{"compound": "GaInSb", "space_group": "P63/mmc", "method": "TM", "remark": "doubtful: the cell and its end members may not have kept one structure", "mixing energy relative to In2Sb and Ga2Sb in the P63/mmc structure [meV per atom]": 3.111}